Computed values

Q: What does HSE06-D3(BJ)//r2SCAN+rVV10 give for the etch step (*O)2SiF2 + HF(g) + MeOH(g) → (*O)SiF3 + *OH + CH3OH(g) (HF breaking the Si-O back bond, with MeOH as the proton's relay) on hydroxylated α-quartz SiO2(0001) (9.7 geminal silanols/nm²) (1.44 nm² surface cell)?
A: The calculated electronic band gap of the thin slab prior to the step, with surface states included is 7.41 eV, the highest occupied orbital energy of the initial slab on the absolute vacuum scale is -9.10 eV, the lowest unoccupied level of the slab relative to the vacuum level before reaction is -1.69 eV, the calculated Eg (thin slab with surface states, after the step, any gaseous product desorbed) is 7.44 eV, the highest occupied energy level of the slab relative to vacuum after the reaction step and removal of any gaseous product is -9.12 eV and the E_LUMO of the reacted slab (E_vac = 0, any gas product removed) is -1.69 eV.